First-principles data

At the rev-vdW-DF2 level, SnReS2Se2 in P-3m1, #164 shows a calculated band gap of 0.0 eV.